Computed values

## amorphous 1:3:6 indium-gallium-zinc oxide, Zn atom (bonded to 4 O; 3.45 Å from the defect) at an O vacancy holding two H (charge 0; as two H on metals; the missing O was bonded to 3 In and 1 Zn; nearest metals Zn at 2.3 Å, In at 2.3 Å, In at 2.4 Å, In at 2.5 Å and In at 3.0 Å)
r2SCAN meta-GGA results
remark: such values missed their lab check; a learned potential made the glass; the sign means little, as η is near 1
quadrupole coupling C_Q of ⁶⁷Zn: -19.2 MHz
field-gradient asymmetry η: 0.97

## amorphous In-Zn-O with In:Zn = 1:2, Zn atom (bonded to 4 O; 2.66 Å from the defect) at an O vacancy holding two H (charge 0; as two H on metals; the missing O was bonded to 1 In and 3 Zn; nearest metals Zn at 1.9 Å, Zn at 2.0 Å, In at 2.1 Å, Zn at 2.7 Å and Zn at 2.9 Å)
LAK on r2SCAN geometries results
remark: such values missed their lab check; a learned potential made the glass; the sign means little, as η is near 1
quadrupole coupling C_Q of ⁶⁷Zn: -33.2 MHz